Computed values

With r²SCAN, we obtain for Ca2MgCd in P4/mmm a D_calc of 3.06 g/cm³, an E_compound − E_competing phases of 13 meV/atom, a cohesive energy of 1.97 eV/atom and an electronic density of states at the Fermi level N(EF) of 0.67 per eV per atom.

With r²SCAN, we obtain for MgInAlS4 in I-4 a D_calc of 2.90 g/cm³ and an E_compound − E_competing phases of 1 meV/atom.

With r²SCAN+rVV10, we obtain for C16 Zr2Rh a D_calc of 8.03 g/cm³, an E_compound − E_competing phases of 12 meV/atom, a cohesive energy of 6.50 eV/atom and an electronic density of states at the Fermi level N(EF) of 1.36 per eV per atom.

With r²SCAN+rVV10, we obtain for TiBF in Cmcm, orthorhombic a D_calc of 3.94 g/cm³, a cohesive energy of 5.93 eV/atom and an electronic density of states at the Fermi level N(EF) of 0.358 per eV per atom.

With r²SCAN+rVV10, we obtain for RbK2PtGe4 in Pmmn a D_calc of 4.59 g/cm³, an E_compound − E_competing phases of 36 meV/atom, a cohesive energy of 3.43 eV/atom and an electronic density of states at the Fermi level N(EF) of 0.19 per eV per atom.

Calculations on W2MoSe6 in P-62m with r²SCAN yield a D_calc of 7.20 g/cm³, an E_compound − E_competing phases of 10 meV/atom and a cohesive energy of 4.73 eV/atom.

With r²SCAN, we obtain for AuSiAs in R3m, rhombohedral a D_calc of 7.33 g/cm³ and a cohesive energy of 3.76 eV/atom.

With r²SCAN+rVV10, we obtain for Rb2H in R-3m, rhombohedral a D_calc of 2.19 g/cm³, an E_compound − E_competing phases of 69 meV/atom, a cohesive energy of 1.45 eV/atom and an electronic density of states at the Fermi level N(EF) of 0.31 per eV per atom.

With r²SCAN, we obtain for BaPaP2 in Fd-3m, cubic a D_calc of 6.41 g/cm³, a cohesive energy of 5.16 eV/atom and an electronic density of states at the Fermi level N(EF) of 0.86 per eV per atom.

Calculations on TlCu3Te3 in P6_3/m, hexagonal with r²SCAN+rVV10 yield a D_calc of 8.22 g/cm³, an E_compound − E_competing phases of 93 meV/atom, a cohesive energy of 3.24 eV/atom and an electronic density of states at the Fermi level N(EF) of 0.72 per eV per atom.

With r²SCAN, we obtain for RbReO4 in I4_1/amd, tetragonal a D_calc of 4.31 g/cm³, an E_compound − E_competing phases of 30 meV/atom and a cohesive energy of 5.30 eV/atom. Measurements on RbReO4 (H0_4, I41/a) find a density of 4.99 g/cm³.

Calculations on Ba3(BO3)P in P63/mmc with r²SCAN yield a D_calc of 4.65 g/cm³, an E_compound − E_competing phases of -34 meV/atom and a cohesive energy of 5.53 eV/atom.

With PBE, we obtain for PtGaGe in F-43m a D_calc of 10.17 g/cm³, an E_compound − E_competing phases of -18 meV/atom, a cohesive energy of 4.44 eV/atom and an electronic density of states at the Fermi level N(EF) of 0.34 per eV per atom.

With r²SCAN, we obtain for LiSc2NiC4 in Immm a D_calc of 3.98 g/cm³, an E_compound − E_competing phases of 93 meV/atom, a cohesive energy of 5.89 eV/atom and an electronic density of states at the Fermi level N(EF) of 0.18 per eV per atom.

Calculations on SmIr3B2 in P6/mmm, hexagonal with r²SCAN yield a D_calc of 15.28 g/cm³, an E_compound − E_competing phases of 20 meV/atom and an electronic density of states at the Fermi level N(EF) of 0.30 per eV per atom.

With r²SCAN, we obtain for LuNiSi2 in Cmcm a D_calc of 7.81 g/cm³, an E_compound − E_competing phases of -36 meV/atom, a cohesive energy of 5.39 eV/atom and an electronic density of states at the Fermi level N(EF) of 0.32 per eV per atom.

With r²SCAN+rVV10, we obtain for YNiGa4Ge2 in R-3m a D_calc of 6.49 g/cm³, an E_compound − E_competing phases of 11 meV/atom, a cohesive energy of 4.12 eV/atom and an electronic density of states at the Fermi level N(EF) of 0.15 per eV per atom.

Calculations on Be4Al3B4 in I4/mmm, tetragonal with PBEsol yield a D_calc of 2.77 g/cm³ and an electronic density of states at the Fermi level N(EF) of 0.15 per eV per atom.

Calculations on Th2N2I in I4/mmm with r²SCAN yield a D_calc of 9.11 g/cm³, an E_compound − E_competing phases of 86 meV/atom, a cohesive energy of 6.37 eV/atom and an electronic density of states at the Fermi level N(EF) of 0.08 per eV per atom.

With r²SCAN, we obtain for RbLiF2 in I-42d a D_calc of 3.56 g/cm³, an E_compound − E_competing phases of 44 meV/atom and a cohesive energy of 4.00 eV/atom.

With r²SCAN, we obtain for Rh2NbSn in I4/mmm, tetragonal a D_calc of 10.75 g/cm³, an E_compound − E_competing phases of 65 meV/atom, a cohesive energy of 5.64 eV/atom and an electronic density of states at the Fermi level N(EF) of 0.56 per eV per atom.

Calculations on RbPbSnH in P3m1, trigonal with r²SCAN+rVV10 yield a D_calc of 5.62 g/cm³ and a cohesive energy of 2.63 eV/atom.

Calculations on BaPd2Si2 in P4/nmm, tetragonal with r²SCAN yield a D_calc of 6.46 g/cm³, a cohesive energy of 4.57 eV/atom and an electronic density of states at the Fermi level N(EF) of 0.46 per eV per atom.

Calculations on SrSn2Bi2 in R-3m, rhombohedral with r²SCAN yield a D_calc of 7.16 g/cm³, an E_compound − E_competing phases of 61 meV/atom, a cohesive energy of 2.94 eV/atom and an electronic density of states at the Fermi level N(EF) of 0.04 per eV per atom.

With optB86b-vdW, we obtain for In2TiO5 in C2/m a D_calc of 5.50 g/cm³. Experiment gives In2TiO5 (Pnma) a density of 6280 kg/m³, or 6.28 g/cm³.

Calculations on ZrCuSn in F-43m, cubic with PBE yield a D_calc of 7.48 g/cm³, an E_compound − E_competing phases of 93 meV/atom, a cohesive energy of 4.60 eV/atom and an electronic density of states at the Fermi level N(EF) of 0.56 per eV per atom.

Calculations on WMo2Te6 in P-6m2, hexagonal with optB88-vdW yield a D_calc of 7.36 g/cm³.

With r²SCAN+rVV10, we obtain for KPbBr3 in R-3 a D_calc of 4.27 g/cm³ and a cohesive energy of 3.09 eV/atom.

Calculations on AuTl2As in Cmcm, orthorhombic with r²SCAN yield a D_calc of 10.15 g/cm³, an E_compound − E_competing phases of 20 meV/atom and an electronic density of states at the Fermi level N(EF) of 0.18 per eV per atom.

With r²SCAN, we obtain for RbKAu in Pnma a D_calc of 4.37 g/cm³, a cohesive energy of 1.87 eV/atom and an electronic density of states at the Fermi level N(EF) of 0.812 per eV per atom.

With r²SCAN, we obtain for Ag3PbSeI3 in R3m a D_calc of 6.23 g/cm³, an E_compound − E_competing phases of 40 meV/atom and a cohesive energy of 2.58 eV/atom.

With r²SCAN, we obtain for RbTaO3 in P4mm, tetragonal a D_calc of 6.44 g/cm³ and a cohesive energy of 6.27 eV/atom.